DFT results

crystal  space group  measured  method  result
Pd2In3  P-3m1, #164  -  HSE06+D3  cell volume per atom 19.0 A^3/atom
rock-salt thorium mononitride  Fm-3m, #225  formation enthalpy = -391.2 kJ/mol (298 K)  PBEsol  formation enthalpy -1.68 eV per atom